DFT results

baddeleyite (ZrO₂), scandium–hydrogen complex (Sc_Zr–Hᵢ), charge -1, spin 1/2, about C1 symmetry, nucleus: Zr with 7 O at 2.09 to 2.26 Å, 3.35 Å from the atom with the most spin / PBEsol on HSE06 geometries (remark: hardly checked against measurements for such a metal; this charge is never the stable one; the orbital term is left out, and may be large; the isotropic part lacks core polarization) / Zr-91 spin-dipolar hyperfine constant A_dip (A∥ = A_iso + 2A_dip) -5.27 MHz
ordered Hf₀.₅Zr₀.₅O₂ (Pc, no. 7), silicon–silicon complex (Si_Hf–Si_Hf), polar orthorhombic phase, Hf and Zr in alternate (001) planes, charge +1, spin 1/2, about C1 symmetry, nucleus: Zr with 7 O at 2.04 to 2.33 Å, 2.33 Å from the atom with the most spin / r²SCAN on HSE06 geometries (remark: a lower, rearranged state exists; the isotropic part lacks core polarization; in a test radical the isotropic part was over 25% off the all-electron value) / Zr-91 spin-dipolar hyperfine constant A_dip (A∥ = A_iso + 2A_dip) 0.39 MHz
alpha-quartz SiO₂ (P3₂21, no. 154), hafnium–zirconium complex (Hf_Si–Zr_Si), charge -1, spin 1/2, about C1 symmetry, nucleus: Zr with 4 O at 1.97 to 2.00 Å, part of the defect and with the most spin / DD-PBE0 on HSE06 geometries (remark: hardly checked against measurements for such a metal; a lower, rearranged state exists; the orbital term is left out, and may be large; the isotropic part lacks core polarization) / Zr-91 spin-dipolar hyperfine constant A_dip (A∥ = A_iso + 2A_dip) -11.4 MHz